DFT results

When 2H-MoSe2 (space group P63/mmc) is calculated with r2SCAN+rVV10 with the gap of HSE06, with independent particles, the 365 nm k value of the film is 2.25 and the optical constant n of the film at a wavelength of 365 nm is 3.63.
We ran r2SCAN on tetragonal Ca4O24Re2Sr7W2 (space group I41/a) and found that its ρ_calc is 5.88 g/cc, its energy above the lowest-energy combination of other phases is 30 meV per atom and its E_coh is 5.93 eV per atom.